Simulation summary

| crystal | space group | theory | result |
|---|---|---|---|
| KIrS2 | P-3m1 | GAM | G_Hill 39.70 GPa; modulus of elasticity (Hill average) 99.60 GPa; elastic stiffness constant C11 151.0 GPa; elastic stiffness constant C12 45.33 GPa; elastic stiffness constant C13 30.66 GPa |
| Ru2CuNiAl4 | P4mm | MACE-MPA-0 (machine-learned potential) | E_form -0.58 eV atom⁻¹ |